Relaxed structures from a DFT study of the etch step HCl(g) → Cl (on 1 Al) + H (on 1 O), with the surface's O-Al and O-Al parted (HCl splitting its H-Cl bond, starting over Al and O) on amorphous Al2O3 with 7.2 F per nm²

They can include metastable forms, forms that only their symmetry keeps from distorting, and reference structures, such as a clean host or a free molecule. Many lattices were held, and may come from another functional. Learned potentials proposed many of the starting structures, and made any amorphous part.

A slab (36 Al, 1 Cl, 8 F, 7 H and 53 O atoms), relaxed in r2SCAN+rVV10 with the first 52 atoms held:
105
Lattice="10.3634 0 0 -0.0736 10.699 0 0 0 25" pbc="T T F"
H 0.559 4.656 6
H 9.607 0.713 6.199
H 5.632 10.403 6.731
O 0.467 5.129 6.829
O 9.748 10.666 6.761
H 9.216 6.821 7.071
O 5.081 10.394 7.52
H 5.85 3.325 7.611
H 1.074 0.032 7.696
O 8.667 6.339 7.703
O 9.895 2.857 7.856
O 7.309 9.059 7.923
O 7.394 1.112 8.008
O 5.21 2.731 8.013
O 2.407 3.369 8.13
Al 9.449 4.684 8.081
Al 1.776 5.05 8.104
O 2.843 6.349 8.106
Al 8.641 10.293 8.097
O 1.708 0.529 8.281
Al 1.059 2.227 8.485
Al 5.694 1.061 8.626
O 7.882 4.029 8.639
O 9.609 8.793 8.656
Al 8.473 2.212 8.85
Al 5.698 9.097 8.78
Al 8.071 7.672 8.858
O 3.776 9.044 9.201
Al 3.864 3.176 9.336
O 0.419 4.942 9.326
O 9.387 0.712 9.424
Al 3.141 7.388 9.432
O 4.031 1.361 9.509
O 6.329 7.542 9.528
Al 2.936 10.63 9.5
O 5.972 10.427 9.972
Al 6.879 4.149 10.114
O 0.801 2.328 10.245
O 5.134 4.168 10.174
Al 10.305 8.272 10.16
O 1.593 7.613 10.329
O 9.011 7.104 10.36
O 7.605 2.534 10.503
O 2.728 4.054 10.619
Al 0.226 0.58 10.739
O 4.096 6.629 10.674
Al 0.954 4.024 10.781
O 1.936 10.629 10.955
O 7.274 5.504 11.122
Al 5.875 6.843 11.183
O 9.971 9.604 11.252
Al 4.009 4.947 11.604
Al 8.872 5.959 11.68
Al 5.876 10.069 11.666
O 10.061 4.654 11.829
Al 8.171 1.777 12.024
Al 1.952 7.291 12.057
O 9.891 1.314 12.223
O 6.303 8.34 12.169
O 7.078 0.441 12.491
O 2.453 5.66 12.492
O 4.48 10.599 12.617
O 5.221 5.645 12.655
O 0.31 7.52 12.706
Al 2.647 10.422 12.671
O 2.825 8.527 12.994
Al 9.924 9.325 13.013
O 8.187 3.148 13.129
O 2.49 1.464 13.349
O 5.499 2.415 13.433
O 8.623 5.815 13.486
O 0.988 10.245 13.549
F 0.709 3.159 13.554
Al 9.635 4.243 13.61
Al 0.667 1.318 13.698
O 8.713 8.284 13.847
Al 5.893 0.658 13.949
Al 6.957 8.295 13.884
Al 3.839 2.341 14.032
F 8.933 10.585 14.097
Al 2.274 5.213 14.203
Al 9.969 6.952 14.318
Al 6.931 3.039 14.379
O 3.52 4.009 14.374
Al 5.032 5.653 14.408
O 0.566 5.413 14.475
O 6.099 9.668 14.635
Al 2.77 8.099 14.719
O 6.395 6.889 14.77
O 3.434 6.471 14.879
F 4.428 1.064 15.124
O 7.159 1.44 15.092
O 6.265 4.507 15.092
Al 7.689 5.618 15.083
F 1.062 7.89 15.174
O 10.195 1.647 15.278
O 8.764 4.078 15.337
H 5.403 9.425 15.275
Al 8.668 0.697 15.679
F 3.584 9.2 15.652
F 8.936 6.643 15.835
Al 9.807 3.046 16.317
Cl 8.6 9.709 16.953
F 0.692 3.752 17.123
F 8.701 2.015 17.156
